Computed values

At the ωB97X-D3(BJ) level, gaseous GaCl3(NCMe)⁺ (doublet, cation of: (acetonitrile)trichlorogallium) shows an energy of zero-point vibrations of 1.396 eV.
At the ωB97X-D3(BJ) level, gaseous Mo(CO)2(PF3)⁺ (doublet, cation of: dicarbonyl(trifluorophosphine)molybdenum) shows an energy of zero-point vibrations of 0.750 eV.
According to ωB97X-D3(BJ), gaseous Rh(CO)(PH3) (name: carbonyl(phosphine)rhodium) has an energy of zero-point vibrations of 0.948 eV, a lowest normal-mode frequency (harmonic) of 45 cm⁻¹ and an ω_max (harmonic) of 2494 cm⁻¹.
According to ωB97X-D3(BJ), gaseous AuMe(N2) (name: (dinitrogen)(methyl)gold) has an energy of zero-point vibrations of 1.192 eV, a lowest normal-mode frequency (harmonic) of 90 cm⁻¹ and an ω_max (harmonic) of 3140 cm⁻¹.